DFT results

r²SCAN+rVV10//rev-vdW-DF2 gives CH₃C(C)CH(ads) → CH₃C(C)C(ads) + H(ads) on the Ir(111) surface (remark: the same calculation in rev-vdW-DF2 missed its lab check) an activation barrier from the adsorbed reactant of 0.83 eV. r²SCAN+rVV10 predicts that HCl adsorbed on Si(110)-(1×1)-H with monolayer H termination of the top Si atoms (adsorbed as the whole molecule, 0.80 per square nanometre) has a shortest nonbonded distance from adsorbate H to surface H of 1.86 Å and a largest change in Cl-H bond length on adsorption of 0.009 Å. harmonic transition-state theory on r²SCAN+rVV10//rev-vdW-DF2 gives SiH₂OC(CH₃)(CHC(CH₃)(O))* → SiHOC(CH₃)(CHC(CH₃)(O))* + H* on Mo(111) (remark: the same calculation in rev-vdW-DF2 missed its lab check on barriers) a log10 of the forward rate constant in s⁻¹ (200 °C) of 11.4, a log10 of the forward rate constant in s⁻¹ (300 °C) of 11.7, a log10 of the forward rate constant in s⁻¹ (400 °C) of 11.9 and a log10 of the backward rate constant in s⁻¹ (300 °C, per site at unit coverages) of 9.0. rev-vdW-DF2 predicts that the reaction H2* → 2 H* on Ru(0001) precovered with 1.3 chd per nm² (1.59 nm² cell, chd: 1,3-cyclohexadiene) (remark: this method missed its lab check on clean surfaces' barriers; the search may have missed a lower arrangement of the layer) has an activation barrier from the adsorbed reactant of 0.07 eV, a reverse activation barrier from the separately adsorbed products of 0.80 eV and an energy of the transition state relative to the gas-phase reactant of -0.40 eV. r2SCAN predicts that an O atom (bonded to 2 In and 1 Ga; 2.68 Å from the defect) at an O vacancy holding one H (charge +1; as H on metal; the missing O was bonded to 3 In and 1 Zn; nearest metals Zn at 2.1 Å, In at 2.1 Å, In at 2.6 Å, In at 2.8 Å and Ga at 3.0 Å) in InGaZnO₄ in the amorphous phase (remark: such values missed their lab check; a learned potential made the glass; the structure isn't a minimum in HSE06) has a quadrupole coupling C_Q of ¹⁷O of 6.33 MHz and a field-gradient asymmetry η of 0.44. ωB97M-V//PBE0-D3(BJ) predicts that the gas-phase reaction ZrCl3(NEt2) → ZrCl3 + NEt2 (remark: not checked against measurements) has a bond dissociation enthalpy at 298 K of 371.6 kJ/mol, a Gibbs energy of reaction at 298 K and 1 bar of 318 kJ/mol, a Gibbs energy of reaction at 500 K and 1 bar of 280 kJ/mol and a Gibbs energy of reaction at 700 K and 1 bar of 243 kJ/mol. r2SCAN predicts that B in an interstitial site at the commensurate MoSi₂(110)/TiN(111) interface, MoSi₂ in its tetragonal form and TiN with Ti termination (ground-state solute site, one solute per 0.71 nm² of interface, lattice-matched at 4:9 surface cells with a 0.1° twist, TiN strained by 0.9% and 0.6%) (remark: an idealized interface, with no sites tried inside the TiN) has a shortest B-Si distance from the solute of 1.89 Å, a shortest B-Ti distance from the solute of 2.12 Å, a shortest B-Mo distance from the solute of 2.45 Å, a Bader charge of the B solute of -2.30 e, a Hirshfeld magnetic moment of the B solute of 0.00 μB and a Voronoi volume of the B solute of 9.7 Å³. r2SCAN predicts that interstitial N at the coherent interface of C54 TiSi2(001) with O-terminated α-quartz SiO2(0001) (most stable interstitial site, one solute atom per 0.59 nm², matched at 1:1 surface cells, rotated by 0.1°, SiO2 strained by -2.9% and -3.4%, with a the shortest axis and c the longest) (remark: not checked against measurements; an idealized interface, with no sites tried inside the SiO2) has a segregation energy from an interstitial site in bulk TiSi2 (negative if bound) of -2.41 eV. PBEsol gives rutile TiO₂ with 2 Ti replaced by Al and 1 oxygen vacancy in a supercell of 8 formula units (lowest arrangement found, (101) film strained 50% of the way to the lattice of IrO2, space group P1, the ideal rutile cell's axes, single domain at 0 K and fixed strain) (remark: the same calculation in r2SCAN+rVV10 missed its lab check; undoped rutile TiO2 comes out much too soft) a lowest principal static permittivity of 28.6, a middle principal static permittivity of 29.8 and a highest principal static permittivity of 79.2. r²SCAN+rVV10//rev-vdW-DF2 gives Rh(CH3C(O)CHC(CH2)O) adsorbed on Si-terminated MnP-type RhSi(011) (axes b < a < c) (remark: the same calculation in rev-vdW-DF2 missed its lab check) a formation energy (against Rh(s), CH4(g), H2O(g) and H2(g)) of 4.94 eV. PBEsol gives an α-In2Se3-type monolayer of In2Se3 (at -4% biaxial strain, in a form with sixfold metals and the middle anion centred (AbCaB), on the polar form's lattice) (remark: not checked against measurements) an energy relative to the polar form of -73.68 meV per 5-atom cell. transition-state theory on optB88-vdW//r²SCAN+rVV10 predicts that the reaction [C5H13O2Si]* + HfCl4 → Cl* + [C5H13O2Si]HfCl3* at a full inhibitor layer of trimethoxy(propyl)silane (bound by Si(nPr)(OMe)3 + H* → SiC5H13O2* + CH4O; 2.3 per nm²) on hydroxylated monoclinic ZrO₂(1̄11) facet bearing 4.5 bridging OH groups per square nanometer (at a gas pressure of 10 Pa, in a 1.33 nm² simulation cell) (remark: not checked against measurements; from a constrained structure, not a true saddle; the constraint may raise the top; with estimated vibrations) has a log10 of the rate constant of the reaction from the adsorbed state in s⁻¹ (250 °C) of 0.0.